DFT results

Compound; Symmetry; Case; Theory; Mean transverse normal strain [%]
Pd6AlBBi; P-6; -2.4% uniaxial strain along [0001]; r2SCAN meta-GGA; 0.947
Cu2GaAlO4; P-3m1; +1% [0001] uniaxial strain; GGA-PBEsol; -0.277
8H-silicon carbide; -; -1.5% [0001] uniaxial strain; r2SCAN meta-GGA; 0.133
ZrO2; P42/nmc; +0.5% uniaxial strain along [001]; GGA-PBE; -0.047